Simulation summary

[PET-MAD-S 1.6 (machine-learned potential)] LaAg5F8 in I-4m2: formation energy = -2.08 eV/atom
[GGA-PBEsol] Y4Mn3Re3Ni2Si8 in I-42m: formation energy = -0.66 eV/atom
[r2SCAN meta-GGA] ordered Hf0.5Ti0.5Au4Zn3 in Cmmm, no. 65: formation energy = -0.28 eV/atom
[r2SCAN meta-GGA] ordered La2YP0.5Sb2.5 in P-1, no. 2: formation energy = -1.52 eV/atom
[vdW-DF3-opt2] CsAlH2 in Cmcm, no. 63 (remark: doubtful: it includes the strain energy of another functional's geometry): formation energy = -0.27 eV/atom
[HSE06 hybrid DFT] Pt4Sn in Imma, no. 74 (remark: doubtful: it includes the strain energy of another functional's geometry): formation energy = -0.34 eV/atom
[DFT-LDA] MnCr2TaO8 in Cmmm, no. 65 (remark: not the ground state; doubtful: it includes the strain energy of another functional's geometry): formation energy = -2.50 eV/atom
[GGA-PBEsol] Ta12Os3Ru in I4/mmm: formation energy = -0.25 eV/atom
[MACE-MPA-0 (machine-learned potential)] Sc6O5 in C2/m, no. 12: formation energy = -2.78 eV/atom
[GGA-PBEsol] Ba2Sr2Se3Te in Pmmm: formation energy = -1.94 eV/atom
[DFT-LDA] La2ZnO4 in C2/m (remark: doubtful: it includes the strain energy of another functional's geometry): formation energy = -3.02 eV/atom
[PET-OMat-S (machine-learned potential)] ordered CdS0.2Se0.2Te0.6 in R3m, no. 160: formation energy = -0.50 eV/atom
[SevenNet-l3i5 (machine-learned potential)] Sc2SbS in R-3m: formation energy = -1.43 eV/atom
[HSE06 hybrid DFT] bismuth pyrotitanate in C2/m, no. 12: formation energy = -2.26 eV/atom
[r2SCAN meta-GGA] Cu3Zn in P63/mmc, no. 194: formation energy = -0.07 eV/atom; vs lab value: Cu3Zn (phase not stated): formation enthalpy = -30.1 kJ/mol (298 K)
[r2SCAN meta-GGA] Sr2Ni5PdSn in Cm, no. 8: formation energy = -0.07 eV/atom